Compound & Space group & Method & D(E_F) [per eV per atom] \\
\hline
Cr3Rh & Pm-3n & r2SCAN meta-GGA & 1.04 \\